When AgGa4Ni (No. 123) (-2% [001] uniaxial strain) is calculated with BEEF-vdW, the electronic density of states near the Fermi level (within about 0.2 eV) is 0.403 states/eV per atom and the axial stress under uniaxial loading (tensile positive) is -0.883 GPa.